Simulation summary

alpha-aluminium oxide [R-3c], La substitutional on Al paired with a Mg substitutional on Al (La_Al–Mg_Al), charge 0, spin 1/2, about C1 symmetry, nucleus: O with 3 Al at 1.86 to 1.97 Å, 1 O at 2.12 Å and 1 Mg at 2.27 Å, with the most spin
functional: HSE06
¹⁷O hyperfine coupling (Axx + Ayy + Azz)/3: -63.2 MHz
anisotropic ¹⁷O hyperfine coupling constant b (A∥ = a + 2b): -80.1 MHz
nuclear quadrupole coupling constant of ¹⁷O: -7.44 MHz
η: 0.34
atomic spin population (Voronoi partitioning): 0.485 electrons
s contribution to the site's PAW-sphere spin magnetisation: 0.011 electrons

m-hafnium dioxide, Lu substitutional on Hf paired with a Ta substitutional on Hf (Lu_Hf–Ta_Hf), charge +1, spin 1/2, about C1 symmetry, nucleus: O with 3 Hf at 2.06 to 2.16 Å, 2.65 Å from the atom with the most spin
functional: DD-PBE0 on HSE06 geometries
¹⁷O hyperfine coupling (Axx + Ayy + Azz)/3: -11.6 MHz
anisotropic ¹⁷O hyperfine coupling constant b (A∥ = a + 2b): -12.9 MHz
atomic spin population (Voronoi partitioning): 0.076 electrons